First-principles data

* ZrPt5Si in P4/mmm: r²SCAN interband part of Im ε(ω) at a photon energy of 0.5 eV 8.1, interband part of Im ε(ω) at a photon energy of 0.75 eV 12, interband part of Im ε(ω) at a photon energy of 1 eV 15, interband part of Im ε(ω) at a photon energy of 1.25 eV 19, interband part of Im ε(ω) at a photon energy of 1.5 eV 25, interband part of Im ε(ω) at a photon energy of 2 eV 35
* L12 ScPt3 in Pm-3m: r²SCAN interband part of Im ε(ω) at a photon energy of 3 eV 31, interband part of Im ε(ω) at a photon energy of 5 eV 8.7
* Ca8LaPd6 in R-3: r²SCAN interband part of Im ε(ω) at a photon energy of 0.5 eV 61, interband part of Im ε(ω) at a photon energy of 0.75 eV 52, interband part of Im ε(ω) at a photon energy of 1 eV 40, interband part of Im ε(ω) at a photon energy of 1.25 eV 25, interband part of Im ε(ω) at a photon energy of 1.5 eV 13, interband part of Im ε(ω) at a photon energy of 2 eV 9.7
* Sr3Mg2In in P-3m1: r²SCAN interband part of Im ε(ω) at a photon energy of 0.5 eV 68, interband part of Im ε(ω) at a photon energy of 0.75 eV 21, interband part of Im ε(ω) at a photon energy of 1 eV 15, interband part of Im ε(ω) at a photon energy of 1.25 eV 13, interband part of Im ε(ω) at a photon energy of 1.5 eV 16, interband part of Im ε(ω) at a photon energy of 2 eV 15
* ZnZrTe2 in Amm2: r²SCAN interband part of Im ε(ω) at a photon energy of 0.5 eV 31, interband part of Im ε(ω) at a photon energy of 0.75 eV 28, interband part of Im ε(ω) at a photon energy of 1 eV 27, interband part of Im ε(ω) at a photon energy of 1.25 eV 10, interband part of Im ε(ω) at a photon energy of 1.5 eV 15, interband part of Im ε(ω) at a photon energy of 2 eV 12
* Sb2Se in P2/m: r2SCAN+rVV10 interband part of Im ε(ω) at a photon energy of 3 eV 9.8, interband part of Im ε(ω) at a photon energy of 5 eV 2.3
* Ba2GdO4 in I4/mmm: r²SCAN interband part of Im ε(ω) at a photon energy of 3 eV 0.14, interband part of Im ε(ω) at a photon energy of 5 eV 0.25
* Zr2TaAl in Pmmm: r²SCAN interband part of Im ε(ω) at a photon energy of 3 eV 15, interband part of Im ε(ω) at a photon energy of 5 eV 9.5
* La2Pd6GaSi in Pmmn: r²SCAN interband part of Im ε(ω) at a photon energy of 3 eV 11, interband part of Im ε(ω) at a photon energy of 5 eV 6.4
* SrAu3Ge in I4mm: r²SCAN interband part of Im ε(ω) at a photon energy of 0.5 eV 31, interband part of Im ε(ω) at a photon energy of 0.75 eV 36, interband part of Im ε(ω) at a photon energy of 1 eV 29, interband part of Im ε(ω) at a photon energy of 1.25 eV 21, interband part of Im ε(ω) at a photon energy of 1.5 eV 20, interband part of Im ε(ω) at a photon energy of 2 eV 23
* Hf3TaSb in C2/m: r²SCAN interband part of Im ε(ω) at a photon energy of 3 eV 16, interband part of Im ε(ω) at a photon energy of 5 eV 13
* Sc5Ir4Pt in P4/mmm: r²SCAN interband part of Im ε(ω) at a photon energy of 0.5 eV 67, interband part of Im ε(ω) at a photon energy of 0.75 eV 66, interband part of Im ε(ω) at a photon energy of 1 eV 49, interband part of Im ε(ω) at a photon energy of 1.25 eV 36, interband part of Im ε(ω) at a photon energy of 1.5 eV 21, interband part of Im ε(ω) at a photon energy of 2 eV 10
* Sr2MgPd3Ga4 in P-4m2: r²SCAN interband part of Im ε(ω) at a photon energy of 3 eV 4.3, interband part of Im ε(ω) at a photon energy of 5 eV 3.9
* BaPd4Ge in C2/m: r²SCAN interband part of Im ε(ω) at a photon energy of 3 eV 11, interband part of Im ε(ω) at a photon energy of 5 eV 4.8
* LiPt3B in P-62m: r²SCAN interband part of Im ε(ω) at a photon energy of 3 eV 11, interband part of Im ε(ω) at a photon energy of 5 eV 5.7
* NH4Te2·NH3 in P1: r2SCAN+rVV10 interband part of Im ε(ω) at a photon energy of 3 eV 2.1, interband part of Im ε(ω) at a photon energy of 5 eV 2.7
* AgTeSe3 in C2/m: r2SCAN+rVV10 interband part of Im ε(ω) at a photon energy of 0.5 eV 5.5, interband part of Im ε(ω) at a photon energy of 0.75 eV 4.1, interband part of Im ε(ω) at a photon energy of 1 eV 3.6, interband part of Im ε(ω) at a photon energy of 1.25 eV 3.2, interband part of Im ε(ω) at a photon energy of 1.5 eV 3.4, interband part of Im ε(ω) at a photon energy of 2 eV 5.3
* CaEu2AsBr3 in P4/mmm: r2SCAN+rVV10 interband part of Im ε(ω) at a photon energy of 3 eV 2.9, interband part of Im ε(ω) at a photon energy of 5 eV 3.0
* CuSb in Cmcm: r²SCAN interband part of Im ε(ω) at a photon energy of 0.5 eV 80, interband part of Im ε(ω) at a photon energy of 0.75 eV 34, interband part of Im ε(ω) at a photon energy of 1 eV 15, interband part of Im ε(ω) at a photon energy of 1.25 eV 14, interband part of Im ε(ω) at a photon energy of 1.5 eV 13, interband part of Im ε(ω) at a photon energy of 2 eV 10
* Ag3InGa9 in C2/m: r²SCAN interband part of Im ε(ω) at a photon energy of 3 eV 7.9, interband part of Im ε(ω) at a photon energy of 5 eV 2.3
* CaPt3Si2 in C2/m: r²SCAN interband part of Im ε(ω) at a photon energy of 0.5 eV 58, interband part of Im ε(ω) at a photon energy of 0.75 eV 57, interband part of Im ε(ω) at a photon energy of 1 eV 39, interband part of Im ε(ω) at a photon energy of 1.25 eV 30, interband part of Im ε(ω) at a photon energy of 1.5 eV 27, interband part of Im ε(ω) at a photon energy of 2 eV 17
* BaNiSi2 in R-3m: r²SCAN interband part of Im ε(ω) at a photon energy of 0.5 eV 29, interband part of Im ε(ω) at a photon energy of 0.75 eV 19, interband part of Im ε(ω) at a photon energy of 1 eV 13, interband part of Im ε(ω) at a photon energy of 1.25 eV 10, interband part of Im ε(ω) at a photon energy of 1.5 eV 8.7, interband part of Im ε(ω) at a photon energy of 2 eV 8.3
* Ba2Pd17 in R-3m: r²SCAN interband part of Im ε(ω) at a photon energy of 0.5 eV 93, interband part of Im ε(ω) at a photon energy of 0.75 eV 58, interband part of Im ε(ω) at a photon energy of 1 eV 41, interband part of Im ε(ω) at a photon energy of 1.25 eV 31, interband part of Im ε(ω) at a photon energy of 1.5 eV 25, interband part of Im ε(ω) at a photon energy of 2 eV 17
* Sr2LaPd4Ge4 in Immm: r²SCAN interband part of Im ε(ω) at a photon energy of 0.5 eV 45, interband part of Im ε(ω) at a photon energy of 0.75 eV 35, interband part of Im ε(ω) at a photon energy of 1 eV 29, interband part of Im ε(ω) at a photon energy of 1.25 eV 31, interband part of Im ε(ω) at a photon energy of 1.5 eV 19, interband part of Im ε(ω) at a photon energy of 2 eV 11